the aqueous cleavage of the In-N bond of In(NH2)2(NH3)-NHIn(NH2)2(NH3) (a cluster model of InN) by acid hydrolysis with H3O⁺ (3 further explicit waters, etchant at 1 mol/L, hydrolysis) was studied in r2SCAN-D4/SMD//B3LYP-D4 (remark: this method missed its lab check; the change with temperature is unreliable; the metal has fewer neighbors than in many solids, so may react far more easily than its film; the metal may hold too few waters; ωB97M-V's barriers on metals are below measured ones; forms with a further bridge, which can be much lower, were left out), where its log10 of the Eyring rate per bond in s⁻¹ (80 °C, 1 mol/L of etchant) equals 1.5 and its log10 of the Eyring rate per bond in s⁻¹ (160 °C, 1 mol/L of etchant) equals 3.4. the In–O bond-breaking reaction of the In$_{2}$O$_{3}$ model cluster In(OH)$_{2}$(H$_{2}$O)-OIn(OH)$_{2}$(H$_{2}$O) with AcOH in water (3 additional explicit water molecules, 1 M etchant, pathway in which the metal first binds the incoming group) was studied in PBE0-D3(BJ)/SMD//B3LYP-D4 (remark: this method missed its lab check; the change with temperature is unreliable; the metal has fewer neighbors than in many solids, so may react far more easily than its film; the metal may hold too few waters; ωB97M-V's barriers on metals are below measured ones; forms with a further bridge, which can be much lower, were left out), where its log10 of the Eyring rate per bond in s⁻¹ (80 °C, 1 mol/L of etchant) equals 7.4. Within r2SCAN-D4/SMD//B3LYP-D4, Si–Si bond cleavage in the silicon cluster model SiH(SiH$_{3}$)(OH)-SiH$_{3}$ by HF and H$_{3}$O⁺ in aqueous solution (associative mechanism, 3 additional explicit waters, preformed etchant complex at 1 mol/L) (remark: this method missed its lab check; the change with temperature is unreliable) is found to have a log10 of the Eyring rate per bond in s⁻¹ (80 °C, 1 mol/L of preassociated etchant) of -5.1. Within LC-ωPBE-D3(BJ)/SMD//B3LYP-D4, the aqueous cleavage of the Si-O bond of Si(OH)2F-OSiH3 (a cluster model of SiO2) by HF (1 further explicit water, etchant at 1 mol/L, associative path) (remark: this method missed its lab check; the change with temperature is unreliable) is found to have a log10 of the Eyring rate per bond in s⁻¹ (80 °C, 1 mol/L of etchant) of 2.5. Ga–O scission by 2 HF(aq) in the Ga(OH)$_{2}$(H$_{2}$O)-OGa(OH)$_{2}$(H$_{2}$O) cluster representing Ga$_{2}$O$_{3}$ (1 M pre-complexed etchant, +3 explicit H2O, new metal-ligand bond forms first) was studied in ωB97M-V/C-PCM//B3LYP-D4 (remark: this method missed its lab check; the change with temperature is unreliable; the metal has fewer neighbors than in many solids, so may react far more easily than its film; the metal may hold too few waters; ωB97M-V's barriers on metals are below measured ones; forms with a further bridge, which can be much lower, were left out), where its log10 of the Eyring rate per bond in s⁻¹ (80 °C, 1 mol/L of preassociated etchant) equals 6.2. Within LC-ωPBE-D3(BJ)/SMD//B3LYP-D4, the hydrolysis of the Si-H bond of Si(GeH$_{3}$)$_{3}$-H (a cluster model of SiGe) by water assisted by NH$_{3}$ in aqueous solution (plus 3 explicit H2O, etchant conc. 1 M, proceeding associatively) (remark: this method missed its lab check; the change with temperature is unreliable) is found to have a log10 of the Eyring rate per bond in s⁻¹ (80 °C, 1 mol/L of etchant) of -4.4. the rupture of the Si–Si bond in Si(SiH$_{3}$)$_{2}$F-SiH$_{3}$ (a cluster representing silicon) by hydrolysis in aqueous medium with H$_{3}$PO$_{4}$ as promoter (plus 3 explicit H2O, etchant conc. 1 M, proceeding associatively) was studied in PBE0-D3(BJ)/SMD//B3LYP-D4 (remark: this method missed its lab check; the change with temperature is unreliable), where its log10 of the Eyring rate per bond in s⁻¹ (80 °C, 1 mol/L of etchant) equals -5.3 and its log10 of the Eyring rate per bond in s⁻¹ (160 °C, 1 mol/L of etchant) equals -3.8. Within r2SCAN-D4/SMD//B3LYP-D4, the wet-etch step in which aqueous OH⁻ and N(CH$_{3}$)$_{4}$⁺ together break the Si-Ge bond of the SiGe model Si(GeH$_{3}$)$_{2}$(OH)-GeH$_{3}$ (associative mechanism, 3 additional explicit waters, preformed etchant complex at 1 mol/L) (remark: this method missed its lab check; the change with temperature is unreliable; ωB97M-V's barriers for Ge and SiGe are far above those from measured etch rates) is found to have a log10 of the Eyring rate per bond in s⁻¹ (80 °C, 1 mol/L of preassociated etchant) of 4.3. the wet-etch step in which aqueous HF$_{2}$⁻ breaks the Si-Ge bond of the SiGe cluster model Si(OH)$_{3}$-Ge(SiH$_{3}$)$_{3}$ (plus 3 explicit H2O, etchant conc. 1 M, proceeding associatively) was studied in ωB97M-V/C-PCM//B3LYP-D4 (remark: this method missed its lab check; the change with temperature is unreliable; ωB97M-V's barriers for Ge and SiGe are far above those from measured etch rates), where its log10 of the Eyring rate per bond in s⁻¹ (80 °C, 1 mol/L of etchant) equals 3.5. the aqueous cleavage of the Si-C bond of SiH-CH2 at a corner of the cage Si4(CH2)6, whose other corners bear H (a cluster model of SiC) by OH⁻ (3 further explicit waters, etchant at 1 mol/L, direct path with no adduct) was studied in ωB97M-V/C-PCM//B3LYP-D4 (remark: this method missed its lab check; the change with temperature is unreliable), where its log10 of the Eyring rate per bond in s⁻¹ (80 °C, 1 mol/L of etchant) equals -8.4. Within ωB97M-V/C-PCM//B3LYP-D4, the aqueous cleavage of the Si-O bond of SiF3-OSi(OH)3 (a cluster model of SiO2) by acid hydrolysis with H3O⁺ (6 further explicit waters, etchant at 1 mol/L, associative path) (remark: this method missed its lab check; the change with temperature is unreliable; probably too high, as the hydronium must stay beside the bond) is found to have a log10 of the Eyring rate per bond in s⁻¹ (80 °C, 1 mol/L of etchant) of 2.2 and a log10 of the Eyring rate per bond in s⁻¹ (160 °C, 1 mol/L of etchant) of 2.1. the aqueous cleavage of the Si-Si bond of Si(SiH3)(OH)2-SiH3 (a cluster model of silicon) by OH⁻ (2 further explicit waters, etchant at 1 mol/L, associative path) was studied in DLPNO-CCSD(T)/CBS//B3LYP-D4 plus ωB97M-V/SMD solvation (remark: this method missed its lab check; the change with temperature is unreliable), where its log10 of the Eyring rate per bond in s⁻¹ (80 °C, 1 mol/L of etchant) equals 4.9.